Calculated properties

La2Ru2Al [Immm, orthorhombic] was studied in r2SCAN, where its formation energy per atom equals -0.41 eV atom⁻¹.
Mg2LaInSi [I4mm, tetragonal] was studied in HSE06 (remark: doubtful: it includes the strain energy of another functional's geometry), where its formation energy per atom equals -0.44 eV atom⁻¹.